When the (10-10) surface of Zr2AlN (space group P63/mmc) is calculated with RPBE, the adsorption energy of H by RPBE is -0.762 eV. We ran RPBE on a (001) slab of NdCu9Sn4 (space group I4/mcm) and found that its adsorption energy of H by RPBE is -0.13 eV, its adsorption energy of O by RPBE is 0.06 eV and its adsorption energy of H less that of O by RPBE is -0.19 eV. We ran RPBE on a (10-13) slab of FeWN2 (space group P6_3/mmc) and found that its adsorption energy of H by RPBE is -0.99 eV. When a (0001) slab of Ba2Ni2Si (space group R-3m) is calculated with RPBE, the adsorption energy of H by RPBE is -0.55 eV. When a (11-1) slab of Cs3TiTe3 (space group C2/m) is calculated with RPBE (remark: relaxed again to a b axis 13% longer than its try's), the adsorption energy of H by RPBE is -0.10 eV. When the (100) surface of PtGa (space group P213) is calculated with RPBE, the adsorption energy of H by RPBE is -0.10 eV, the adsorption energy of S by RPBE is -0.529 eV and the adsorption energy of H less that of S by RPBE is 0.43 eV. When a (010) slab of Sc2CoSn6 (space group Cmmm) is calculated with RPBE, the adsorption energy of H by RPBE is 0.24 eV. When a (0001) slab of Fe2Ir3 (space group R-3m) is calculated with RPBE, the adsorption energy of H by RPBE is -0.25 eV, the adsorption energy of O by RPBE is 1.00 eV and the adsorption energy of H less that of O by RPBE is -1.25 eV. When a (010) slab of Sr2Pd5Zn4 (space group Fmmm) is calculated with RPBE, the adsorption energy of H by RPBE is -0.40 eV. When the (001) surface of PrEu2 (space group I4/mmm) is calculated with RPBE, the adsorption energy of H by RPBE is -0.59 eV. When a (112) slab of MnCo5Ga2 (space group P4/mmm) (slab: large) is calculated with RPBE, the adsorption energy of H by RPBE is -0.63 eV, the adsorption energy of S by RPBE is -1.75 eV and the adsorption energy of H less that of S by RPBE is 1.12 eV. We ran RPBE on a (110) slab of chalcopyrite BeGeAs2 and found that its adsorption energy of H by RPBE is -0.05 eV. We ran RPBE on a (010) slab of TbPdGa2 (space group Cmcm) and found that its adsorption energy of H by RPBE is 0.00 eV, its adsorption energy of S by RPBE is -1.86 eV and its adsorption energy of H less that of S by RPBE is 1.86 eV. When CuGeAs2 (space group I-42d) is calculated with RPBE, the adsorption energy of H by RPBE is -0.051 eV, the adsorption energy of CO by RPBE is -0.51 eV and the adsorption energy of H less that of CO by RPBE is 0.46 eV. We ran RPBE on a (107) slab of Pr2Zn (space group I4/mmm) (slab: large) and found that its adsorption energy of H by RPBE is -0.72 eV. When SrPdSi (space group P2_13) is calculated with RPBE, the adsorption energy of H by RPBE is -0.36 eV. We ran RPBE on TaNb (space group Cmmm) and found that its adsorption energy of H by RPBE is -0.87 eV, its adsorption energy of OH by RPBE is -1.558 eV and its adsorption energy of H less that of OH by RPBE is 0.69 eV. We ran RPBE on the (100) surface of CeFe4Al8 (space group I4/mmm) and found that its adsorption energy of H by RPBE is -0.559 eV. We ran RPBE on the (111) surface of Ca2Pt6B (space group Fm-3m) and found that its adsorption energy of H by RPBE is -0.646 eV, its adsorption energy of CO by RPBE is -1.64 eV and its adsorption energy of H less that of CO by RPBE is 0.99 eV. When a (114) slab of HfPt12Sn3 (space group P4/mmm) is calculated with RPBE, the adsorption energy of H by RPBE is -0.56 eV, the adsorption energy of S by RPBE is -1.68 eV and the adsorption energy of H less that of S by RPBE is 1.12 eV. We ran RPBE on a (001) slab of Cu2HgGeTe3Se (space group Cm) (remark: relaxed again to a volume 10% larger than its try's) and found that its adsorption energy of H by RPBE is 0.80 eV. We ran RPBE on the (11-24) surface of KAuTe (space group P63/mmc) (remark: relaxed again to a c axis 7% longer than its try's) and found that its adsorption energy of H by RPBE is 0.58 eV, its adsorption energy of OOH by RPBE is 3.934 eV and its adsorption energy of H less that of OOH by RPBE is -3.35 eV. When a (102) slab of PrCuAs2 (space group P4/nmm) is calculated with RPBE, the adsorption energy of H by RPBE is -0.03 eV. When a (011) slab of ErUTe4 (space group Imm2) is calculated with RPBE, the adsorption energy of H by RPBE is 0.71 eV, the adsorption energy of OH by RPBE is -0.56 eV and the adsorption energy of H less that of OH by RPBE is 1.26 eV.